the gas-phase dissociation Hf(vinyl)Cl3⁺ → HfCl3 + C2H3⁺ by ωB97M-V//ωB97X-D3(BJ) (remark: not checked against measurements) -> dissociation energy at 0 K 2.76 eV
β-Si3N4 (P63/m), Ti on Si's site next to interstitial H, charge -2, spin 1/2, about Cs symmetry by HSE06 -> net spin on all the H atoms 0.01 electrons, net spin on all the N atoms 0.10 electrons, net spin on all the Si atoms 0.05 electrons, net spin on all the Ti atoms 0.84 electrons